Task: estimate the GGA-PBEsol result for the FeRhS4(010) surface (P21/c, monoclinic) (5.5-Å-thick slab).
Answer: density of states within about 0.2 eV of the Fermi level 0.602 states/eV per atom

Task: estimate the BLYP result for the (100) surface of InAu3Sn (Pmmn) (7.4 Å film).
Answer: density of states within about 0.2 eV of the Fermi level 0.368 states/eV per atom

Q: What does r²SCAN give for the Au2SnSb(11-20) surface (R3m, rhombohedral) (10.3-Å-thick slab) (remark: doubtful)?
A: The density of states within about 0.2 eV of the Fermi level is 0.368 states/eV per atom.

Q: What does r²SCAN give for the MnCo4Al5(110) surface (P4/mmm, tetragonal) (8.0-Å-thick slab)?
A: The density of states within about 0.2 eV of the Fermi level is 0.408 states/eV per atom, the spin polarisation near the Fermi level is -16.86 % and the largest spin moment on one atom is 3.830 μB.

Task: estimate the r²SCAN result for the PdAgSn4(101) surface (P4/mmm, tetragonal) (11.4-Å-thick slab) (remark: doubtful).
Answer: density of states within about 0.2 eV of the Fermi level 0.430 states/eV per atom

Task: estimate the r²SCAN result for the ZrCoPt2(100) surface (I4/mmm, tetragonal) (3.9-Å-thick slab).
Answer: density of states within about 0.2 eV of the Fermi level 0.882 states/eV per atom and largest spin moment on one atom 2.013 μB

Task: estimate the r²SCAN result for the Ba2PdSn6(10-10) surface (P-3m1, trigonal) (5.9-Å-thick slab).
Answer: density of states within about 0.2 eV of the Fermi level 0.387 states/eV per atom

Q: What does HSE give for La2AuGe (Fm-3m)?
A: The density of states within about 0.2 eV of the Fermi level is 0.996 states/eV per atom and the mean Fermi velocity is 2.688 10⁵ m/s.

Task: estimate the r2SCAN+SOC result for Ta2SnSe4 (Imm2).
Answer: density of states within about 0.2 eV of the Fermi level 0.366 states/eV per atom

Task: estimate the OFR2 result for WRuB4 (P-6m2).
Answer: density of states within about 0.2 eV of the Fermi level 0.323 states/eV per atom

Task: estimate the r2SCAN+SOC result for Sc3Ga (P63/mmc, hexagonal).
Answer: density of states within about 0.2 eV of the Fermi level 1.621 states/eV per atom

Task: estimate the vdW-DF3-opt2 result for the Ta2WAl(110) surface (P4/mmm, tetragonal) (7.0-Å-thick slab).
Answer: density of states within about 0.2 eV of the Fermi level 0.754 states/eV per atom

Task: estimate the PBEsol+SOC result for CoNi2Cu (P4/mmm, tetragonal).
Answer: density of states within about 0.2 eV of the Fermi level 0.831 states/eV per atom, largest spin moment on one atom 1.660 μB and largest orbital moment on one atom, in size 0.065 μB

Task: estimate the HSE result for the Mg5Sc4(101) surface (I4/mmm, tetragonal) (8.4-Å-thick slab).
Answer: density of states within about 0.2 eV of the Fermi level 0.995 states/eV per atom

Task: estimate the mBEEF result for a (100) film of BaRhPdSb2 (thickness ≈ 9 Å, indices referred to the ordered cell, Ir substituted for the outermost Rh).
Answer: density of states within about 0.2 eV of the Fermi level 0.664 states/eV per atom

Task: estimate the SOGGA result for the SrAg2GaSi(100) surface (I4mm, tetragonal) (6.7-Å-thick slab).
Answer: density of states within about 0.2 eV of the Fermi level 0.571 states/eV per atom

Task: estimate the r²SCAN result for the Pd4Ni2Ge2Si(010) surface (Amm2, orthorhombic) (21.7-Å-thick slab).
Answer: density of states within about 0.2 eV of the Fermi level 0.282 states/eV per atom

Task: estimate the DFT-LDA result for a (100) film of CaCo2Si2 (about 10 Å thick, with Ni for the outermost Co).
Answer: density of states within about 0.2 eV of the Fermi level 0.623 states/eV per atom

Task: estimate the r²SCAN result for the CaCo2As2(100) surface (P4/nmm, tetragonal) (6.1-Å-thick slab).
Answer: density of states within about 0.2 eV of the Fermi level 0.621 states/eV per atom, spin polarisation near the Fermi level -10.40 % and largest spin moment on one atom 1.421 μB

Q: What does r2SCAN+rVV10 give for the (110) surface of TaNbMoMn (P4mm) (13.2 Å film) (remark: doubtful: the cells may be in different spin or electronic states, so their differences needn't come from the stated change)?
A: The density of states within about 0.2 eV of the Fermi level is 0.792 states/eV per atom.

Task: estimate the vdW-DF result for Fe5Co3PdNi (P4mm).
Answer: density of states within about 0.2 eV of the Fermi level 0.818 states/eV per atom, spin polarisation near the Fermi level -65.02 % and largest spin moment on one atom 2.780 μB

Task: estimate the TM result for Hf3S2SeTe3 (Cm, monoclinic).
Answer: density of states within about 0.2 eV of the Fermi level 0.139 states/eV per atom

Task: estimate the HSE result for HgSb2 (I41/amd, tetragonal) (remark: doubtful).
Answer: density of states within about 0.2 eV of the Fermi level 0.301 states/eV per atom

Q: What does r2SCAN+SOC give for the AuCu5(100) surface (Cmmm, orthorhombic) (5.5-Å-thick slab)?
A: The density of states within about 0.2 eV of the Fermi level is 0.384 states/eV per atom.